{"formula": "Rb3LaPu2Se6", "sg": "C2/m", "xc": "r2SCAN+rVV10 shifted to the HSE06 gap", "theoretical absorption threshold measured from the band-gap energy [eV]": 0.48, "direct absorption onset at α = 10 μm⁻¹ [eV]": 3.67, "α_direct at λ = 589 nm [per μm]": 0.00, "ideal solar cell efficiency for a 0.5 μm thick absorber with direct absorption only [%]": 9.3}
{"formula": "rubidium hexafluoroiridate(V)", "sg": "R-3m", "xc": "r2SCAN shifted to the HSE06 gap", "theoretical absorption threshold measured from the band-gap energy [eV]": 0.52, "direct absorption onset at α = 10 μm⁻¹ [eV]": 3.17, "α_direct at λ = 589 nm [per μm]": 0.076, "ideal solar cell efficiency for a 0.5 μm thick absorber with direct absorption only [%]": 3.4}
{"formula": "C10H8AgClN2", "sg": "C2/c", "xc": "r2SCAN+rVV10 shifted to the HSE06 gap", "theoretical absorption threshold measured from the band-gap energy [eV]": 0.02, "direct absorption onset at α = 10 μm⁻¹ [eV]": 4.02, "α_direct at λ = 589 nm [per μm]": 0.00, "ideal solar cell efficiency for a 0.5 μm thick absorber with direct absorption only [%]": 8.4}
{"formula": "Sr3In2N4", "sg": "C2/c", "xc": "r2SCAN shifted to the HSE06 gap", "theoretical absorption threshold measured from the band-gap energy [eV]": 0.08, "direct absorption onset at α = 10 μm⁻¹ [eV]": 2.93, "α_direct at λ = 589 nm [per μm]": 4.1, "ideal solar cell efficiency for a 0.5 μm thick absorber with direct absorption only [%]": 24.8}
{"formula": "Ag4P3Se4", "sg": "P-1", "xc": "r2SCAN shifted to the HSE06 gap", "theoretical absorption threshold measured from the band-gap energy [eV]": 0.20, "direct absorption onset at α = 10 μm⁻¹ [eV]": 2.66, "α_direct at λ = 589 nm [per μm]": 1.2, "ideal solar cell efficiency for a 0.5 μm thick absorber with direct absorption only [%]": 18.3}
{"formula": "MgFeF6", "sg": "P-1", "xc": "r2SCAN+U shifted to the HSE06 gap", "theoretical absorption threshold measured from the band-gap energy [eV]": 0.74, "direct absorption onset at α = 10 μm⁻¹ [eV]": 3.03, "α_direct at λ = 589 nm [per μm]": 0.00, "ideal solar cell efficiency for a 0.5 μm thick absorber with direct absorption only [%]": 4.6}
{"formula": "PtS6Br2", "sg": "P-1", "xc": "r2SCAN+rVV10 shifted to the HSE06 gap", "theoretical absorption threshold measured from the band-gap energy [eV]": 0.32, "direct absorption onset at α = 10 μm⁻¹ [eV]": 3.18, "α_direct at λ = 589 nm [per μm]": 0.00, "ideal solar cell efficiency for a 0.5 μm thick absorber with direct absorption only [%]": 8.2}
{"formula": "Rb2CrTe3O12", "sg": "R-3m", "xc": "r2SCAN shifted to the HSE06 gap", "theoretical absorption threshold measured from the band-gap energy [eV]": 0.20, "direct absorption onset at α = 10 μm⁻¹ [eV]": 2.72, "α_direct at λ = 589 nm [per μm]": 0.00, "ideal solar cell efficiency for a 0.5 μm thick absorber with direct absorption only [%]": 8.1}